Q: What does ensemble Monte Carlo (on r2SCAN's valleys corrected by HSE06) give for Ca₄ZnO₅ (calcium zinc oxide) in I4, #79?
A: The drop in electron drift velocity from its peak to its value at twice the peak field is 22 %, the peak electron drift velocity is 1.61 10⁷ cm/s, the field strength at which the electron drift velocity rises to 90% of its maximum is 550 kV/cm, the MC-simulated electron mobility μn along the applied field is 77 cm²/(V s), the electron peak-velocity field is 780 kV/cm and the average carrier energy for electrons under a 300 kV/cm applied field is 0.067 eV.

Task: estimate the ensemble Monte Carlo (on r2SCAN's valleys corrected by HSE06) result for AlCuSeS in I2₁2₁2₁, #24.
Answer: drop in electron drift velocity from its peak to its value at twice the peak field 14 %, peak electron drift velocity 1.47 10⁷ cm/s, field strength at which the electron drift velocity rises to 90% of its maximum 36 kV/cm, MC-simulated electron mobility μn along the applied field 730 cm²/(V s), average carrier energy for electrons under a 100 kV/cm applied field 0.324 eV and transient electron drift velocity averaged over the initial 50 nm at 100 kV/cm 1.88 10⁷ cm/s

Q: What does ensemble Monte Carlo (on r2SCAN's valleys corrected by HSE06) give for Ba₂ZnAs₂ (barium zinc arsenide) in Ibam, #72?
A: The drop in electron drift velocity from its peak to its value at twice the peak field is 24 %, the peak electron drift velocity is 0.47 10⁷ cm/s, the field strength at which the electron drift velocity rises to 90% of its maximum is 99 kV/cm, the MC-simulated electron mobility μn along the applied field is 51 cm²/(V s), the electron peak-velocity field is 140 kV/cm and the average carrier energy for electrons under a 100 kV/cm applied field is 0.121 eV.

Task: estimate the ensemble Monte Carlo (on r2SCAN's valleys corrected by HSE06) result for Ag₂MgSnTe₄ (silver magnesium tin telluride) in I4̄2m, #121.
Answer: drop in electron drift velocity from its peak to its value at twice the peak field 19 %, peak electron drift velocity 0.85 10⁷ cm/s, field strength at which the electron drift velocity rises to 90% of its maximum 5.2 kV/cm, average carrier energy for electrons under a 20 kV/cm applied field 0.183 eV, transient electron drift velocity averaged over the initial 50 nm at 20 kV/cm 1.36 10⁷ cm/s and electron drift velocity vd at E = 20 kV/cm 0.641 10⁷ cm/s

Q: What does ensemble Monte Carlo (on r2SCAN's valleys corrected by HSE06) give for AgMg₂AlTe₄ (silver magnesium aluminum telluride) in I4̄2m, #121?
A: The drop in electron drift velocity from its peak to its value at twice the peak field is 25 %, the peak electron drift velocity is 1.40 10⁷ cm/s, the field strength at which the electron drift velocity rises to 90% of its maximum is 23 kV/cm, the MC-simulated electron mobility μn along the applied field is 770 cm²/(V s), the electron peak-velocity field is 33 kV/cm and the average carrier energy for electrons under a 20 kV/cm applied field is 0.076 eV.

Q: What does ensemble Monte Carlo (on r2SCAN's valleys corrected by HSE06) give for GaCuGeS₄ in I4̄, #82?
A: The drop in electron drift velocity from its peak to its value at twice the peak field is 11 %, the peak electron drift velocity is 0.766 10⁷ cm/s, the field strength at which the electron drift velocity rises to 90% of its maximum is 83 kV/cm, the MC-simulated electron mobility μn along the applied field is 160 cm²/(V s), the average carrier energy for electrons under a 100 kV/cm applied field is 0.084 eV and the transient electron drift velocity averaged over the initial 50 nm at 100 kV/cm is 0.72 10⁷ cm/s.

Task: estimate the ensemble Monte Carlo (on r2SCAN's valleys corrected by HSE06) result for Ge₂SiAs₃ in C2/m, #12 (remark: with couplings borrowed from higher states).
Answer: drop in electron drift velocity from its peak to its value at twice the peak field 8 %, peak electron drift velocity 0.51 10⁷ cm/s, field strength at which the electron drift velocity rises to 90% of its maximum 28 kV/cm, MC-simulated electron mobility μn along the applied field 300 cm²/(V s), average carrier energy for electrons under a 100 kV/cm applied field 0.199 eV and transient electron drift velocity averaged over the initial 50 nm at 100 kV/cm 0.63 10⁷ cm/s

Q: What does ensemble Monte Carlo (on r2SCAN's valleys corrected by HSE06) give for zircon-type VLuO₄ in I4₁/amd, #141?
A: The drop in electron drift velocity from its peak to its value at twice the peak field is 23 %, the peak electron drift velocity is 1.15 10⁷ cm/s, the field strength at which the electron drift velocity rises to 90% of its maximum is 990 kV/cm, the MC-simulated electron mobility μn along the applied field is 28 cm²/(V s), the electron peak-velocity field is 1600 kV/cm and the average carrier energy for electrons under a 300 kV/cm applied field is 0.058 eV.

Task: estimate the ensemble Monte Carlo (on r2SCAN's valleys corrected by HSE06) result for CsYZnTe₃ (cesium yttrium zinc telluride) in Cmcm, #63 (remark: with couplings borrowed from higher states).
Answer: drop in electron drift velocity from its peak to its value at twice the peak field 26 %, peak electron drift velocity 0.90 10⁷ cm/s, field strength at which the electron drift velocity rises to 90% of its maximum 71 kV/cm, MC-simulated electron mobility μn along the applied field 120 cm²/(V s), electron peak-velocity field 96 kV/cm and average carrier energy for electrons under a 100 kV/cm applied field 0.228 eV

Task: estimate the ensemble Monte Carlo (on r2SCAN's valleys corrected by HSE06) result for AlCu₂BS₄ in I4̄, #82.
Answer: drop in electron drift velocity from its peak to its value at twice the peak field 23 %, peak electron drift velocity 1.32 10⁷ cm/s, field strength at which the electron drift velocity rises to 90% of its maximum 56 kV/cm, MC-simulated electron mobility μn along the applied field 430 cm²/(V s), electron peak-velocity field 84 kV/cm and average carrier energy for electrons under a 100 kV/cm applied field 0.195 eV

Task: estimate the ensemble Monte Carlo (on r2SCAN's valleys corrected by HSE06) result for stannite ZnCu₂SiTe₄ in I4̄2m, #121.
Answer: drop in electron drift velocity from its peak to its value at twice the peak field 18 %, peak electron drift velocity 0.84 10⁷ cm/s, field strength at which the electron drift velocity rises to 90% of its maximum 11 kV/cm, MC-simulated electron mobility μn along the applied field 1000 cm²/(V s), average carrier energy for electrons under a 20 kV/cm applied field 0.157 eV and transient electron drift velocity averaged over the initial 50 nm at 20 kV/cm 0.98 10⁷ cm/s

Q: What does ensemble Monte Carlo (on r2SCAN's valleys corrected by HSE06) give for CuZnGaSe3 in Cm?
A: The drop in electron drift velocity from its peak to its value at twice the peak field is 24 %, the peak electron drift velocity is 1.76 10⁷ cm/s, the field strength at which the electron drift velocity rises to 90% of its maximum is 11 kV/cm, the MC-simulated electron mobility μn along the applied field is 1900 cm²/(V s), the electron peak-velocity field is 15 kV/cm and the average carrier energy for electrons under a 100 kV/cm applied field is 0.918 eV.